Q: What does r2SCAN+rVV10 give for KHgBi [P3m1] (element: Hg)?
A: The field gradient Vzz at Hg is 42.26 10²¹ V/m², the asymmetry η of the gradient at Hg is 0.00, the quadrupole coupling of ²⁰¹Hg is 395.4 MHz and the quadrupole resonance frequency of ²⁰¹Hg is 197.7 MHz.